Simulation summary

DFT (r2SCAN) predicts that ordered YMg0.5Cd0.5 in No. 225 has an enthalpy of formation of -0.25 eV/atom.
r2SCAN+rVV10 predicts that K2BaCrCl6 in No. 2 has an enthalpy of formation of -2.24 eV/atom.
DFT (r2SCAN) gives TlZrSe2 in No. 194 an enthalpy of formation of -1.16 eV/atom.
DFT (r2SCAN) predicts that YbReB4 in No. 65 has an enthalpy of formation of -0.59 eV/atom.
DFT (r2SCAN) gives Mn2CuZn in No. 225 an enthalpy of formation of -0.07 eV/atom.
r2SCAN+rVV10 gives Na3AlAs2 in No. 72 an enthalpy of formation of -0.65 eV/atom.
HSEsol predicts that ordered NaBeAs0.5P0.5 in No. 99 has an enthalpy of formation of -0.50 eV/atom.
r2SCAN+rVV10 predicts that LiCu3Br3Cl in No. 160 has an enthalpy of formation of -0.72 eV/atom.
DFT (r2SCAN) gives Ta3Re3SiB2 in P-62m an enthalpy of formation of -0.52 eV/atom.
DFT (r2SCAN) gives Zr7Sn in Pm-3 (no spin) an enthalpy of formation of -0.15 eV/atom.
DFT (r2SCAN) gives ScVWO7 in P31c an enthalpy of formation of -2.77 eV/atom.
optB86b-vdW gives MgHfIrIn in F-43m an enthalpy of formation of -0.43 eV/atom.
DFT-PBE predicts that Cr2As in No. 129 has an enthalpy of formation of -0.05 eV/atom.
DFT (r2SCAN) predicts that LiScSi2O6 in No. 15 has an enthalpy of formation of -3.17 eV/atom.
Experimentally, V2O3 (R-3c) has a formation enthalpy of -1228 kJ/mol (298 K). DFT (r2SCAN) predicts that vanadium(III) oxide (V2O3) in No. 12 has an enthalpy of formation of -2.48 eV/atom.
r2SCAN+rVV10 predicts that NaAuSe in No. 63 has an enthalpy of formation of -0.67 eV/atom.
DFT (r2SCAN) gives ScBe4Al in No. 216 an enthalpy of formation of -0.03 eV/atom.
r2SCAN+U gives AgFe2Cl8 in No. 12 an enthalpy of formation of -0.88 eV/atom.
r2SCAN+U predicts that Mn5TeO8 in No. 166 has an enthalpy of formation of -1.81 eV/atom.
r2SCAN+D4 gives TiSbI3Cl4 in No. 148 an enthalpy of formation of -1.20 eV/atom.
DFT (r2SCAN) predicts that Y2B3C2 in No. 65 has an enthalpy of formation of -0.61 eV/atom.
DFT (r2SCAN) gives Rb3ZrF7 in No. 127 an enthalpy of formation of -3.51 eV/atom.
r2SCAN+U gives Li3NiF5 in No. 160 an enthalpy of formation of -2.82 eV/atom.
hybrid DFT (HSE06) predicts that BaNd2PtO5 in No. 127 has an enthalpy of formation of -2.71 eV/atom.
DFT (r2SCAN) predicts that Mg2HfSe4 in Imma has an enthalpy of formation of -1.46 eV/atom.
HSE06+D3 gives cubic ZIS in No. 227 an enthalpy of formation of -0.81 eV/atom.
DFT (r2SCAN) predicts that Pd2(OH)F3 in P21 has an enthalpy of formation of -1.18 eV/atom.
r2SCAN+rVV10 predicts that CuGaI2Br2 in No. 81 has an enthalpy of formation of -0.60 eV/atom.
DFT (r2SCAN) gives VCrGeC in No. 186 an enthalpy of formation of -0.28 eV/atom.
r2SCAN+rVV10 gives RbKPdO2 in No. 44 an enthalpy of formation of -1.19 eV/atom.
DFT-PBE gives LiSmAs in No. 129 an enthalpy of formation of -1.03 eV/atom.
DFT (r2SCAN) gives LiCuO2 in P3m1 an enthalpy of formation of -1.25 eV/atom.